Calculated properties

Calculations on Tl on Pb's site in Na2PbI4 [Cmmm] (in the growth that favours it most) with r²SCAN+rVV10 with HSE06 band edges yield a formation energy with the Fermi level at midgap of 0.67 eV.